Task: estimate the r²SCAN + SOC result for C13H10O4 (P-1, #2).
Answer: valence spin splitting 0.00 meV, valence spin splitting coefficient α 0.00 eV Å, conduction spin splitting 0.00 meV and conduction spin splitting coefficient α 0.00 eV Å